Simulation summary

| Crystal | Theory | Zr-N bond length (central atom to ligand) [Å] | IAO partial charge of the central Zr atom [e] | q(Zr) of the central atom from Bader analysis [e] |
|---|---|---|---|---|
| gaseous Zr(NHtBu)4 | PBE0-D3(BJ) | 2.057 | 1.42 | 2.45 |